Computed values

r2SCAN predicts that ScPt$_{2}$Au (space group P4/mmm) has a Sc 3d PDOS per atom integrated over occupied states of 1.8, a Sc 3d-band center vs. E$_{F}$ (occupied states) of -3.99 eV, a Pt 5d PDOS per atom integrated over occupied states of 9.1, a Pt 5d-band center vs. E$_{F}$ (occupied states) of -3.94 eV, an Au 5d PDOS per atom integrated over occupied states of 9.6 and an Au 5d-band center vs. E$_{F}$ (occupied states) of -5.74 eV.
r2SCAN+rVV10 gives C$_{8}$H$_{15}$Cl$_{3}$HgN$_{2}$ (space group Cc) a mean atoms-in-molecules (AIM) basin volume for N of 11.1 Å3, a mean atoms-in-molecules (AIM) basin volume for H of 6.5 Å3, a mean atoms-in-molecules (AIM) basin volume for Hg of 22.3 Å3, a mean atoms-in-molecules (AIM) basin volume for C of 9.3 Å3 and a mean atoms-in-molecules (AIM) basin volume for Cl of 31.9 Å3.
r2SCAN predicts that Zn$_{2}$Ge$_{3}$O$_{8}$ (space group C2/m) has an average partial charge on zinc by Bader partitioning of 1.39 e, an average partial charge on germanium by Bader partitioning of 2.52 e and an average partial charge on oxygen by Bader partitioning of -1.29 e.
r2SCAN gives LaY2Ru2 (space group P4/mbm) a L* of 80, a CIE 1976 a* coordinate of 1, a color parameter b* of 0.00 and a CIELAB chroma of 1.